Formula, System, Functional, Remark, Result
F substitutional at the O site of freestanding single-layer SnO, -, HSE06, not checked against measurements, formation energy when neutral (from F2 gas and O2 gas) 0.29 eV
low-density a-InGaZnO4 (ρ = 4.75 g/cm³), "O atom (bonded to 2 In and 1 Ga; 2.92 Å from the defect) at interstitial H (charge -1; as a hydroxyl; nearest metals In at 2.6 Å, Zn at 2.7 Å, In at 2.7 Å, Ga at 3.0 Å and Ga at 3.1 Å)", LAK on r2SCAN geometries, "such values missed their lab check; a learned potential made the glass; metals trap two of the electrons, and in HSE06 such forms are almost never as stable as charge +1", nuclear quadrupole coupling constant C_Q of ¹⁷O 4.56 MHz